{"compound": "monoclinic Na4AlZrSi2O8(PO4)", "space_group": "Cc", "method": "DFT-r2SCAN", "crystal density [g/cm^3]": 3.19, "energy relative to competing phases [meV atom⁻¹]": 47, "crystal binding energy relative to isolated atoms [eV per atom]": 5.70}
{"compound": "tetragonal Zr3GeO8", "space_group": "I-42m", "method": "DFT-r2SCAN", "ε_s": 23.1}